LC-ωPBE-D3(BJ)/SMD//B3LYP-D4 with no outer waters and a literature proton hydration energy predicts that the aqueous equilibrium [CrO2(OH)2] ⇌ [CrO3(OH)]⁻ + H⁺ (remark: the same calculation in ωB97M-V/SMD missed its lab check; the method's mean absolute error on like measurements is 4.1 log units) has a pKa at 25 °C of -2.0. CCSD(T)//ωB97X-D3(BJ) predicts that the gas-phase dissociative ionization e⁻ + SiF(OMe) → Si(OMe) + F⁺ + 2 e⁻ (remark: not checked against measurements) has a thermochemical threshold energy at 0 K of 23.85 eV.